First-principles data

When monoclinic La4RhPt (P2_1/m) is calculated with DFT-r2SCAN, the permittivity at 633 nm (ε1) is -6.6 and the permittivity at 633 nm (ε2) is 15.

We ran DFT-r2SCAN on tetragonal Fe2Rh5Pd (I4/mmm) and found that its permittivity at 633 nm (ε1) is -21 and its permittivity at 633 nm (ε2) is 42.

When Zr2MoPt (P4/mmm) is calculated with DFT-r2SCAN, the permittivity at 633 nm (ε1) is 3.6 and the permittivity at 633 nm (ε2) is 26.

We ran DFT-r2SCAN on trigonal TaV3C2As2 (P3m1) and found that its permittivity at 633 nm (ε1) is -0.55 and its permittivity at 633 nm (ε2) is 21.

We ran DFT-r2SCAN on rhombohedral YHf3Ru4 (R-3m) and found that its permittivity at 633 nm (ε1) is 2.2 and its permittivity at 633 nm (ε2) is 21.

We ran DFT-r2SCAN on monoclinic Sc3CS2 (C2/m) and found that its permittivity at 633 nm (ε1) is 6.6 and its permittivity at 633 nm (ε2) is 1.9.

When tetragonal CaCo2P2 (I4/mmm) is calculated with DFT-r2SCAN, the permittivity at 633 nm (ε1) is 3.7 and the permittivity at 633 nm (ε2) is 15.

We ran DFT-r2SCAN on LaAuGa2Al (Imm2) and found that its permittivity at 633 nm (ε1) is -1.6 and its permittivity at 633 nm (ε2) is 28.

We ran DFT-r2SCAN on monoclinic CaAu11Sn (C2/m) and found that its permittivity at 633 nm (ε1) is -14 and its permittivity at 633 nm (ε2) is 12.

We ran DFT-r2SCAN on tetragonal MgIn2Ga9 (P4/mmm) and found that its permittivity at 633 nm (ε1) is -45 and its permittivity at 633 nm (ε2) is 25.

We ran DFT-r2SCAN on orthorhombic Sc2AuAl3 (Pmm2) and found that its permittivity at 633 nm (ε1) is -1.2 and its permittivity at 633 nm (ε2) is 17.

When tetragonal BaMg4In8 (I4/mmm) is calculated with DFT-r2SCAN, the permittivity at 633 nm (ε1) is -19 and the permittivity at 633 nm (ε2) is 26.